Calculated properties

Calculations on YScN2 (space group P4/mmm) with PBEsol (remark: doubtful: it includes the strain energy of another functional's geometry) yield a mixing enthalpy with respect to Fm-3m ScN and Fm-3m YN of 92.59 meV per atom.